First-principles data

compound & space group & case & functional & remark & calculated min. direct gap [eV] \\
\hline
In$_7$GaTe$_4$Se$_4$ & #6 & -2% uniaxial strain along [100] & rev-vdW-DF2 & doubtful: the gap is so narrow that the bands may be crossed or inverted & 0.061 \\